Computed values

With RPBE on rescaled PBEsol geometries, we obtain for the Mn impurity on the (0001) surface of hexagonal Ru [P6$_{3}$/mmc] (close-packed A step with fourfold microfacet, stepped (01-19) without reconstruction (A and B steps alternate, average terrace width 10.5 Å), substitutional Mn_Ru in the step-edge row, 8.1 Å of step per Mn) an atomic magnetic moment of manganese of 3.6 Bohr magnetons. With transition-state theory on r2SCAN+rVV10, we obtain for the reaction In(CH3)2* → InCH3* + CH3* (decomposition of an adsorbed fragment; the group's CH3 moves to a surface In atom that is bonded to its site, and its In atom bonds to a surface In atom that is bonded to its site) at two bonded surface atoms (In-CH3 and P-In(CH3)2) on InP (110) surface, otherwise clean (in-plane supercell area 1.47 nm²) (remark: this method missed its lab check on barriers; the surface rearranged as it relaxed) a log10 of the rate constant in s⁻¹ from the start of the path at 400 °C of 8.6, a log10 of the rate constant in s⁻¹ from the start of the path at 550 °C of 9.4 and a log10 of the rate constant in s⁻¹ from the start of the path at 700 °C of 9.9. Calculations on the product complex of the gas-phase ligand exchange Ta((CH3)3CN)(N(CH3)2)3 + BCl3 → Ta((CH3)3CN)(N(CH3)2)2Cl + BCl2N(CH3)2 (singlet state) with ωB97X-D3(BJ) yield a B-N bond distance (bond that forms during the reaction) of 1.58 Å and a B-N MBO (bond formed on reaction) of 0.86. Calculations on H in-diffusion at Si/Ti-terminated Ti$_{5}$Si$_{3}$(0001) (H coverage 10.4 nm⁻² (5 atoms/cell), the most weakly held atom hopping from its lowest-energy site in the top 2.15 Å to its lowest-energy site 2.15–4.3 Å down, the rest remaining on the surface, no tunneling) with RPBE + harmonic transition-state theory on rescaled rev-vdW-DF2 geometries and vibrations (remark: not checked against measurements) yield a decimal logarithm of the rate constant k in reciprocal seconds at 200 °C of 9.3, a decimal logarithm of the rate constant k in reciprocal seconds at 300 °C of 9.9 and a decimal logarithm of the rate constant k in reciprocal seconds at 400 °C of 10.4.